Calculated properties

Task: estimate the r2SCANh result for SnZn15Si16As16P16 in C2, monoclinic.
Answer: volume 20.3 Å^3/atom

Task: estimate the r2SCAN+rVV10 result for Rh3NiCe2 in R-3m, rhombohedral.
Answer: mass per unit volume 10.70 g/cm^3, ΔE vs. competing phases -10 meV atom⁻¹, atomization energy per atom 5.85 eV atom⁻¹ and total DOS at the Fermi energy 0.96 per eV per atom

Task: estimate the DFT-r2SCAN result for Ga2O3 in Pbcn.
Answer: bulk modulus B0 235 GPa
In experiments on Ga2O3 (β, C2/m), the bulk modulus is 185 GPa (single crystal).

Task: estimate the DFT-r2SCAN result for Mg in an interstitial position in Al2Fe3Si3 in P-1, triclinic.
Answer: change in total magnetization of the cell upon insertion of one Mg atom 2 Bohr magnetons

Q: What does DFT-r2SCAN give for Pt8Lu(301) surface in I4/mmm, tetragonal?
A: The surface energy σ is 1.66 J/m².

Task: estimate the DFT-r2SCAN result for interstitial As in Y5Zr3N8 in R-3m (remark: with one N atom pushed out of its site, with the framework broken).
Answer: Eb of one added As atom -5.19 eV

Task: estimate the HSE06+D3 result for CdAsP in I2_12_12_1, orthorhombic.
Answer: volume 22.4 Å^3/atom

Task: estimate the r2SCAN+rVV10 result for IrHg3Cu8Si4Te8Se8 in C2, monoclinic.
Answer: ΔEf -0.17 eV atom⁻¹

Task: estimate the RPBE result for the (021) surface of YZr3N4 in Cmmm (remark: on (021), with the saddle 0.32 eV below the gas).
Answer: activation barrier Ea for dissociating gaseous H2O on the surface, calculated with the RPBE functional 0.00 eV

Task: estimate the DFT-r2SCAN result for the (221) surface of PbTiO4 in P2/c.
Answer: surface energy σ 0.93 J/m²

Q: What does r2SCAN+rVV10 give for GeC6As2H18Cl4 in P21/c?
A: The mass per unit volume is 2.12 g/cm^3, the ΔE vs. competing phases is 44 meV atom⁻¹ and the atomization energy per atom is 3.68 eV atom⁻¹.

Q: What does the study of doping limits (r2SCAN, against HSE06's band edges) give for orthorhombic Cu2BaS2?
A: The n-type Fermi-level limit below EC is 1.59 eV, the p-type doping limit relative to the valence band maximum is -0.56 eV and the larger of the n-type and p-type doping limits is 1.59 eV.

Task: estimate the the study of a defect in HSE06 (in r2SCAN's lattice) result for a Mo atom occupying a Ge lattice site in Be2Ge2As3P in C2, monoclinic.
Answer: defect acceptor charge transition level (CTL) relative to EV from the HSE06 hybrid functional 1.15 eV and deepest defect energy level above the VBM or below the CBM, whichever is closer (DFT-HSE06) 0.17 eV

Q: What does DFT-r2SCAN give for a neutral Zn vacancy in ZnAu3Ba3 in Imm2, orthorhombic?
A: The net moment change per monovacancy (ΔM_vac) is 0.00 Bohr magnetons.

Task: estimate the r2SCAN, from the Fermi surface result for Cu3Au-type Ir3Sc.
Answer: average plasma frequency ωp 6.28 eV

Task: estimate the r2SCAN+rVV10 result for Ba4OF6 in P42/nmc.
Answer: total magnetic moment per atom 0.00 μ_B/atom